Task: estimate the r2SCAN result for an In atom (bonded to 4 O and 1 H; to 4 O without the defect; 2.30 Å from the defect) at interstitial H (charge -1; as H on metal; nearest metals Zn at 1.6 Å, Zn at 1.7 Å, In at 2.3 Å, Ga at 3.3 Å and Zn at 3.5 Å) in amorphous InGaZnO4 with a low mass density of 5.53 g cm⁻³ (remark: not checked against measurements; a learned potential made the glass; usually not the lowest form at this charge; without the cell's charged background, about 0.2 eV higher per unit of positive charge; with the core hole its sign may differ).
Answer: initial-state In 1s core-level binding energy shift relative to the In average in the defect-free film 0.31 eV and initial-state chemical shift of the In 1s XPS binding energy from the same atom's defect-free value -0.05 eV